Crystal; Case; Theory; ²⁷Al nuclear quadrupole coupling constant (NQCC) [MHz]; Spin-up minus spin-down electron count in the atom's Voronoi cell [electrons]
wurtzite aluminum nitride; Tc(Al), charge +2, spin 1, about C3v symmetry, nucleus: Al with 4 N at 1.86 to 1.97 Å, 3.07 Å from the atom with the most spin, mean of 3 alike; DD-PBE0 on HSE06 geometries; 10.7; 0.010